crystal  symmetry  system  functional  remark  electron affinity [eV]
WMoO6  Pmn21  sheet, 1 layer  DFT (LDA)  doubtful  7.4